DFT results

Formula & Space group & Case & Method & Remark & Result \\
\hline
Co2PtPdNi8 & Pm & - & DFT-PBE & - & total magnetic moment per atom 0.79 μB/atom \\
Sn4S5Se3 & P3m1 & Bi substituting for Sn (site 4 of 4), 25% Bi & PBE+D3(BJ) & - & a-axis length 3.746 angstrom; cell parameter along the c axis 23.81 angstrom; average distance from the dopant site to its 6 nearest neighbors 2.830 angstrom; volume change per atom 2.025 % \\
IrPtGeSi & Pmn21 & (100) face, 3.6-Å-thick slab & vdW-DF2 & - & computed band-gap energy 0.00 eV \\
ordered In0.5Al0.5GaO3 & R3 & - & DFT-PBE & - & mixing energy relative to InGa3O6 and InAl3O6 in the R3 structure 1.121 meV/atom \\
Hf2InC MAX phase & P63/mmc & Ag substituting for In, 1 in 8 & rev-vdW-DF2 & - & density of states within about 0.4 eV of the Fermi energy 0.347 states/eV per atom \\
alpha-Ga2O3 & R-3c & (10-11) surface, 6.2 Å film & MACE-MPA-0 (machine-learned potential) & - & surface formation energy 0.64 J/m2 \\
KCu3S2 & C2/m & (100) face, 13.2-Å-thick slab & DFT-PBEsol & - & electron affinity χ 3.17 eV \\
rock-salt VC & - & Nb_{V}, substituted fraction x = 1/16 & DFT (LDA) & - & density of states within about 0.4 eV of the Fermi energy 0.555 states/eV per atom \\
Bi2ScSbS3Te3 & Cm & - & PBE+D3(BJ) & - & cell volume per atom 27.9 Å^3/atom \\
CoNiSi4 & R-3m & (11-20) surface, 3.8 Å film & DFT-PBEsol & - & surface formation energy 1.74 J/m2 \\
RbAu & Pm-3m & - & RPBE & doubtful: it includes the strain energy of another functional's geometry & formation energy per atom -0.34 eV/atom \\
WTiMo2Te8 & Pm & 2D form, 2L & vdW-DF2 & doubtful & work function 5.00 eV \\